Simulation summary

compound, system, functional, remark, "overall reaction energy, separated reactants to separated products [eV]"
bare (0001) face of ruthenium, "reaction [C4H9S]* + TiBr4 → Br* + [C4H9S]TiBr3 at a full inhibitor layer of butanethiol (bound by BuSH → C4H9S* + ½ H2; 5.7 per nm²), supercell area of 1.57 nm²", rev-vdW-DF2//r2SCAN+rVV10, not checked against measurements, 1.39
amorphous HfO2 with 6.7×10¹⁴ OH/cm², "reaction [C6H6N]* + GaCl3 → Cl* + [C6H6N]GaCl2 at a full inhibitor layer of aniline (bound by aniline + OH* → C6H6N* + H2O; 4.2 per nm²), less one molecule per cell,, supercell area of 1.19 nm²", optB88-vdW//r2SCAN+rVV10, not checked against measurements; one patch of a glass that a learned potential made, 0.14